Computed values

According to DFT (PBEsol), ordered ZnS0.5Te0.5 (P3m1) (+2.4% biaxial (11-20) strain at constant perpendicular cell length) has an elastic strain energy of 11.37 meV per atom and a ⟨σ∥⟩ (tension positive) of 3.070 GPa.
At the rVV10 level, low-pressure Mg3BN3 ((0001) in-plane biaxial strain of -0.75%) shows an elastic strain energy of 0.956 meV per atom and a ⟨σ∥⟩ (tension positive) of -1.639 GPa.
According to AM05, monoclinic ZnWO4 (uniaxial strain ε = +2% along [010]) has an elastic strain energy of 1.864 meV per atom and a uniaxial tensile stress (negative in compression) of 2.653 GPa.
According to r2SCAN meta-GGA, cubic spinel CdIn2O4 (+1% [001] uniaxial strain, lateral dimensions fixed) has an elastic strain energy of 0.812 meV per atom and a uniaxial tensile stress (negative in compression) of 1.866 GPa.
According to DFT (PBEsol), cristobalite-type AlPO4 (I-4) ((001) in-plane biaxial strain of -3%) has an elastic strain energy of 3.102 meV per atom and a ⟨σ∥⟩ (tension positive) of -0.976 GPa.
At the PET-OMAD-S (machine-learned potential) level, wolframite-type MgWO4 ((001) in-plane biaxial strain of -2%) shows an elastic strain energy of 7.194 meV per atom and a ⟨σ∥⟩ (tension positive) of -5.482 GPa.
According to rev-vdW-DF2, SiP (R-3m) ((0001) in-plane biaxial strain of -1%) has an elastic strain energy of 2.543 meV per atom and a ⟨σ∥⟩ (tension positive) of -2.011 GPa.
According to PET-OMat-S (machine-learned potential), TiCu2Al (Fm-3m) (uniaxial strain ε = -3% along [110]) has an elastic strain energy of 5.389 meV per atom and a uniaxial tensile stress (negative in compression) of -4.054 GPa.
According to MACE-MPA-0 (machine-learned potential), Si2CGe (Fmm2) (uniaxial strain ε = -0.8% along [001]) has an elastic strain energy of 0.231 meV per atom and a uniaxial tensile stress (negative in compression) of -0.576 GPa.
At the non-SCC DFTB (tight binding) level, 27R-SiC (uniaxial strain ε = -3% along [1-100]) shows an elastic strain energy of 14.16 meV per atom and a uniaxial tensile stress (negative in compression) of -14.66 GPa.
According to DFT (PBEsol), In2Al2P3As (R3m) (+3% biaxial strain in the (0001) plane, other dimensions held) has an elastic strain energy of 21.39 meV per atom and a ⟨σ∥⟩ (tension positive) of 4.561 GPa.
At the r2SCAN meta-GGA level, Ta2Co (I4/mcm) ((110) in-plane biaxial strain of +1%) shows an elastic strain energy of 2.958 meV per atom and a ⟨σ∥⟩ (tension positive) of 2.862 GPa.
At the DFT (PBEsol) level, vacancy-ordered layered perovskite Cs3Bi2Br9 (+3% biaxial (0001) strain at constant perpendicular cell length) shows an elastic strain energy of 4.727 meV per atom and a ⟨σ∥⟩ (tension positive) of 0.594 GPa.
At the r2SCAN meta-GGA level, orthorhombic BaSi2 (Pnma) (+1.6% biaxial strain in the (010) plane, other dimensions held) shows an elastic strain energy of 3.454 meV per atom and a ⟨σ∥⟩ (tension positive) of 1.115 GPa.
According to r2SCAN meta-GGA, Zr2Te3SeCl4 (Cm) (+1.5% shear strain between [100] and [010]) has an elastic strain energy of 0.518 meV per atom and a shearing stress (τ) of 0.368 GPa.
According to DFT (PBEsol), BaV2PdO8 (P-3) (-1% biaxial strain in the (11-20) plane) has an elastic strain energy of 0.853 meV per atom and a ⟨σ∥⟩ (tension positive) of -0.989 GPa.